Simulation summary

CH₃CH₂OH* → CH₃CH₂O* + H* on Mo(110) precovered with 10.7 F/nm², surface cell area 1.12 nm² by r²SCAN+rVV10//rev-vdW-DF2 (remark: the same calculation in rev-vdW-DF2 missed its lab check on clean surfaces' barriers; the layer has a lower arrangement that the search missed; the barrier may be too high, as the path starts above the reactants' lowest state; any barrier to entering the layer is left out) → apparent activation energy relative to the gas-phase reactant -0.55 eV
AlH(CH₃)₂* dissociation to AlH(CH₃)* and CH₃* on the Al-terminated θ-CuAl₂(001) surface at a precoverage of 6.8 CH₃ nm⁻², surface cell area 1.46 nm² by optB88-vdW//rev-vdW-DF2 (remark: the same calculation in rev-vdW-DF2 missed its lab check on clean surfaces' barriers; the saddle has no imaginary mode on a rigid slab; the surface itself rearranges; the layer rearranges into a higher form than its reference, and a lower one may exist) → apparent activation energy relative to the gas-phase reactant -0.21 eV, TS energy shift, covered minus clean surface, gas-referenced 1.13 eV
O₂ dissociation (O₂* → 2 O*) on Ru(0001) with 1.9 preadsorbed Cp ligands per nm², surface cell area 1.59 nm² by r²SCAN+rVV10//rev-vdW-DF2 (remark: the same calculation in rev-vdW-DF2 missed its lab check on clean surfaces' barriers; any barrier to entering the layer is left out; the saddle is mainly another motion than the bond's breaking) → apparent activation energy relative to the gas-phase reactant -2.16 eV
C₂H₂(ads) → 2 CH(ads) on Rh(111) with 4.0 preadsorbed I atoms per nm², surface cell area 1.01 nm² by r²SCAN+rVV10//rev-vdW-DF2 (remark: the same calculation in rev-vdW-DF2 missed its lab check on clean surfaces' barriers; any barrier to entering the layer is left out; only an estimate, as no saddle converged; the slab's lower magnetic state isn't used) → apparent activation energy relative to the gas-phase reactant -2.01 eV
the reaction MoO2I2* → MoO2I* + I* on Si-terminated tetragonal MoSi2(112) by rev-vdW-DF2 (remark: this method missed its lab check; the barrier may be too low, as DFT didn't follow the whole path) → apparent activation energy relative to the gas-phase reactant -3.22 eV
acetylacetone dissociation (Hacac* → acac* + H*) on Pt(111), Hacac: acetylacetone (enol), acac: acetylacetonate by RPBE//rev-vdW-DF2 → apparent activation energy relative to the gas-phase reactant 0.97 eV
reaction iPr-dad* → CH3CH(CH3)NCHCHNC(CH3)CH3* + H* on Ni/Si-terminated NiSi(111), iPr-dad: 1,4-diisopropyl-1,4-diazabutadiene by optB88-vdW//rev-vdW-DF2 (remark: the same calculation in rev-vdW-DF2 missed its lab check) → apparent activation energy relative to the gas-phase reactant -2.17 eV
surface reaction HCHO_ads → HCO_ads + H_ads on Ir(111) with 3.9 × 10¹⁴ cm⁻² of preadsorbed CH, surface cell area 1.03 nm² by r²SCAN+rVV10//rev-vdW-DF2 (remark: the same calculation in rev-vdW-DF2 missed its lab check on clean surfaces' barriers; any barrier to entering the layer is left out; the saddle is mainly another motion than the bond's breaking) → apparent activation energy relative to the gas-phase reactant -0.97 eV
H loss from CH₂NH* to give CH₂N* and H* on Si-terminated C49-TiSi₂(021) (a axis shortest, b axis longest) by RPBE//rev-vdW-DF2 → apparent activation energy relative to the gas-phase reactant -0.09 eV
fragmentation of surface-bound SiI₃N(C(CH₃)(NCH₃))(CH₃) into SiI₃ and N,N'-dimethylacetamidinate (Me-amd) adsorbates on MnP-type RhSi(011) with silicon termination (lattice constants b < a < c), Me-amd: N,N'-dimethylacetamidinate by RPBE//rev-vdW-DF2 (remark: only an estimate, as no saddle converged; a reactant or product has no intact minimum; further bonds break past the saddle) → apparent activation energy relative to the gas-phase reactant 1.20 eV